{"formula": "diphosphorus triselenide", "case": "sheet, +1% in-plane uniaxial strain perpendicular to the shortest lattice vector", "xc": "HSEsol", "E_vac − E_CBM [eV]": 3.4}
{"formula": "MoSSe", "case": "sheet", "xc": "PBEsol", "remark": "doubtful", "E_vac − E_CBM [eV]": 3.6}